compound  space group  system  theory  remark  result
Sr2ZrIrO6 (strontium zirconium iridium oxide)  #123  -  LDA  doubtful  electronic density of states near the Fermi level (within about 0.2 eV) 0.463 states/eV per atom; largest local magnetic moment (spin contribution) 0.262 μB
ordered Zr0.25Hf0.75Si  #25  using the ZrTi3Si4 cell parameters  PBEsol  -  electronic density of states near the Fermi level (within about 0.2 eV) 0.371 states/eV per atom